Computed values

Within ωB97X-D3(BJ), the product complex of the gas-phase ligand exchange Ti(CH3)2Cp2 + AlH3 → TiH(CH3)Cp2 + AlH2(CH3) (singlet) is found to have a distance between the Ti and C atoms whose bond is broken in the reaction of 4.20 Å, a Mayer bond index of the Ti-C bond that the reaction cleaves of 0.02, a distance between the Al and H atoms whose bond is broken in the reaction of 1.74 Å, a Mayer bond index of the Al-H bond that the reaction cleaves of 0.30, a d(Ti–H) for the bond formed by the reaction of 1.71 Å and a bond order (Mayer) of the Ti–H bond formed on going from reactants to products of 0.61.
zinc blende AlN with La on 8.33% of the cation sites (stress-free, one quasi-random Al44La4N48 cell) was studied in GGA-PBEsol (remark: not checked against measurements), where its unit-cell edge length a equals 4.469 Å.
Within r²SCAN-D4//ωB97X-D3(BJ), the gas-phase dissociative ionization e⁻ + WCl5(OMe2) → WCl5⁺ + Me2O + 2 e⁻ (remark: not checked against measurements) is found to have a thermochemical threshold at 0 K of 9.12 eV.
The Au_Si–Al_Si complex in diamond cubic elemental silicon in No. 227 (net magnetization 2 μB (q = 0), 1 μB (q = -1)) was studied in DD-r²SCAN (remark: the spin is unsure; from an extrapolated curve; such barriers missed their lab check, and real ones can be far lower), where its electron capture barrier Eb (classical, CCD, initial charge state q = 0) equals 0.37 eV and its classical hole-capture energy barrier from the crossing of the configuration-coordinate curves, initial charge -1 equals 0.44 eV.